Simulation summary

Mo1 O6 Sr4 (R-3c, no. 167)
functional: LDA
density of states within about 0.4 eV of the Fermi level: 0.361 states/eV per atom
spin polarisation near the Fermi level: 57.22 %
largest spin moment on one atom: 1.301 μB

Ag3 Sc4 Zr1 (P4/mmm, no. 123), Au dopant on an Ag site (Au_Ag) (14-fold site), 1 in 12
functional: PBEsol
density of states within about 0.4 eV of the Fermi level: 1.076 states/eV per atom

Cu3 La2 Mg1 Zn4 (P-4m2, no. 115), neutral antisite Cu on the Zn sublattice (Cu_Zn) (site 1 of 3), 40-atom cell
functional: r²SCAN
density of states within about 0.4 eV of the Fermi level: 0.679 states/eV per atom

BaAu2Sn (R-3m), Cd substituting for Au, 1 in 16
functional: MS-PBEl
density of states within about 0.4 eV of the Fermi level: 0.434 states/eV per atom

La1 P1 S1 Y1 (R3m, no. 160)
functional: r²SCAN
density of states within about 0.4 eV of the Fermi level: 0.348 states/eV per atom

BaNbNiAs2 (I-4m2)
functional: r²SCAN+rVV10
density of states within about 0.4 eV of the Fermi level: 0.664 states/eV per atom

Au3 La2 Rh1 Zn4 (P-4m2, no. 115), neutral antisite La on the Au sublattice (La_Au) (4-fold site), 30-atom cell
functional: PBEsol
density of states within about 0.4 eV of the Fermi level: 0.606 states/eV per atom

C2 Hf3 Nb1 Si2 (P3m1, no. 156)
functional: HSE06
density of states within about 0.4 eV of the Fermi level: 0.347 states/eV per atom

Al1 As2 Ga3 N2 (P3m1, no. 156)
functional: SCAN
density of states within about 0.4 eV of the Fermi level: 0.096 states/eV per atom

Co5 Ta1 Ti6 (Immm, no. 71), neutral vacant Co site (Va_Co) (site 1 of 3), 24-atom cell
functional: SOGGA
density of states within about 0.4 eV of the Fermi level: 1.007 states/eV per atom
net spin moment of the cell: 0.004 μB
largest spin moment on one atom: 0.002 μB

Ba3FeBi2O9 (P-3m1), neutral O vacancy (next to 2 Bi), 30-atom cell
functional: PBEsol
density of states within about 0.4 eV of the Fermi level: 0.194 states/eV per atom
spin polarisation near the Fermi level: -44.44 %
net spin moment of the cell: 6.224 μB
largest spin moment on one atom: 2.531 μB

Au13 Pd3 (Amm2, no. 38), neutral vacant Au site (Va_Au) (site 1 of 7), 32-atom cell
functional: HSE06
density of states within about 0.4 eV of the Fermi level: 0.236 states/eV per atom

VRu2Zn (Fm-3m)
functional: r²SCAN+D3(BJ)-ATM
density of states within about 0.4 eV of the Fermi level: 0.778 states/eV per atom

Co9 Si2 Y1 (I41/amd, no. 141)
functional: r²SCAN
density of states within about 0.4 eV of the Fermi level: 0.849 states/eV per atom
spin polarisation near the Fermi level: -49.58 %
largest spin moment on one atom: 1.585 μB

Al3 Pd1 Ta2 (P63/mmc, no. 194), neutral antisite Pd on the Al sublattice (Pd_Al), 36-atom cell
functional: PBEsol
density of states within about 0.4 eV of the Fermi level: 0.513 states/eV per atom

Al5 Ni2 Ru1 Ti2 (P4/mmm, no. 123), Si dopant on an Al site (Si_Al) (13-fold site), 1 in 20
functional: BEEF-vdW
density of states within about 0.4 eV of the Fermi level: 0.599 states/eV per atom

Ga1 In1 Pd2 Ti2 (P-6m2, no. 187)
functional: HSE06
density of states within about 0.4 eV of the Fermi level: 0.501 states/eV per atom

Ag2 Ru1 Zn5 (C2/m, no. 12), Mg dopant on a Zn site (Mg_Zn) (next to 4 Ru and 8 Zn), 1 in 20
functional: r²SCAN
remark: doubtful: the average over energy may be far from the value at the Fermi level itself, and can even change the other way
density of states within about 0.4 eV of the Fermi level: 0.357 states/eV per atom

Ba4 Ge1 P1 (P4/mmm, no. 123), As dopant on a P site (As_P), 1 in 4
functional: MS0
density of states within about 0.4 eV of the Fermi level: 0.518 states/eV per atom

Hf2ZrAgN (P2/m), As substituting for N, 1 in 6
functional: r²SCAN
density of states within about 0.4 eV of the Fermi level: 0.507 states/eV per atom

Mn1 Nb1 (Pm-3m, no. 221)
functional: SCAN
density of states within about 0.4 eV of the Fermi level: 0.361 states/eV per atom

Al8 Cu1 Ni4 Rh1 (Cmmm, no. 65)
functional: r²SCAN
density of states within about 0.4 eV of the Fermi level: 0.674 states/eV per atom
energy of mixing from Ni2CuAl4 and Ni2RhAl4 in the I4/mmm structure: 15.86 meV/atom

As1 La2 Se1 (I41/amd, no. 141), neutral vacant La site (Va_La), 32-atom cell
functional: HISS
density of states within about 0.4 eV of the Fermi level: 0.247 states/eV per atom

rock-salt GaTe (Fm-3m), In substituting for Ga, 1 in 27
functional: PBEsol
remark: doubtful
density of states within about 0.4 eV of the Fermi level: 0.452 states/eV per atom